Simulation summary

| formula | space group | system | theory | result |
|---|---|---|---|---|
| cubic NaAc2FeSe6 | Fm-3m | - | HSE | net spin moment 0.32 Bohr magnetons per atom |
| cubic Zr2Mn6B | Fm-3m | spins parallel | PBEsol+SOC | largest local magnetic moment (spin contribution) 1.833 Bohr magnetons; maximum absolute m_orb over all atomic sites 0.025 Bohr magnetons |